Computed values

We ran r2SCAN with HSE06 band edges on a Ge_Sb center in AgGeO₅Sb (space group C2/c, monoclinic) (in the growth environment that most promotes this defect) (remark: further charges may be stable) and found that its formation energy with Fermi level at valence band top (charge 0) is 1.40 eV and its formation energy with Fermi level at valence band top (charge -1) is 2.60 eV.

When Al vacancy in BaAl(BO3)F2 (space group P-62c) (in the growth that favours it most) is calculated with r2SCAN with HSE06 band edges, the formation energy with Fermi level at valence band top (charge +3) is 4.34 eV, the formation energy with Fermi level at valence band top (charge +2) is 4.16 eV, the formation energy with Fermi level at valence band top (charge +1) is 5.10 eV, the formation energy with Fermi level at valence band top (charge 0) is 6.13 eV, the formation energy with Fermi level at valence band top (charge -1) is 8.28 eV and the formation energy with Fermi level at valence band top (charge -2) is 10.91 eV.

When a Zr_Er center in xenotime ErO₄P (in the growth environment that most promotes this defect) is calculated with r2SCAN with HSE06 band edges, the formation energy with Fermi level at valence band top (charge +1) is -3.81 eV, the formation energy with Fermi level at valence band top (charge 0) is 1.46 eV and the formation energy with Fermi level at valence band top (charge -1) is 9.27 eV.

When interstitial Na in Na3BP2 (space group P21/c) (in the growth that favours it most) is calculated with r2SCAN with HSE06 band edges (remark: further charges may be stable), the formation energy with Fermi level at valence band top (charge +1) is -0.92 eV and the formation energy with Fermi level at valence band top (charge -1) is 4.13 eV.

When an Al_Ge center in Ge₃Mg₂O₈ (space group C2/m, monoclinic) (lattice site 2a (0 0 0), growth environment most favourable for its incorporation) is calculated with r2SCAN with HSE06 band edges (remark: further charges may be stable), the formation energy with Fermi level at valence band top (charge 0) is 1.60 eV and the formation energy with Fermi level at valence band top (charge -1) is 3.14 eV.

We ran r2SCAN with HSE06 band edges on a Sn_In center in Al₃InN₄ (space group Cm, monoclinic) (atomic chemical potentials pinned by the products of host decomposition) (remark: further charges may be stable) and found that its formation energy with Fermi level at valence band top (charge +1) is -1.87 eV.

We ran r2SCAN with HSE06 band edges on a Mg_Ga center in AlCu₂GaSe₄ (space group I-42m, tetragonal) (in the growth environment that most promotes this defect) (remark: further charges may be stable) and found that its formation energy with Fermi level at valence band top (charge -1) is 0.68 eV.

We ran r2SCAN with HSE06 band edges on a Vac_N center in Ga₃N₃OZn (space group P1, triclinic) (Wyckoff 1a, (x, y, z) = (0.15, 0.33, 0.44), μ_i fixed by the compound's decomposition products) (remark: further charges may be stable) and found that its formation energy with Fermi level at valence band top (charge +3) is -0.65 eV, its formation energy with Fermi level at valence band top (charge +2) is -0.23 eV, its formation energy with Fermi level at valence band top (charge +1) is 0.04 eV, its formation energy with Fermi level at valence band top (charge 0) is 2.58 eV and its formation energy with Fermi level at valence band top (charge -1) is 5.53 eV.